When Ta₃Ti₂V₂C₇ in R-3m is calculated with r2SCAN meta-GGA (remark: doubtful: it includes the strain energy of another functional's geometry), the heat of formation is -0.78 eV per atom. We ran SevenNet-0 (machine-learned potential) on ThRu₂Ge₂ in I4/mmm and found that its G_VRH is 31.31 GPa, its VRH Young's modulus is 87.58 GPa, its elastic modulus C11 is 201.1 GPa, its elastic modulus C12 is 112.4 GPa, its elastic modulus C13 is 116.5 GPa and its elastic modulus C33 is 199.4 GPa.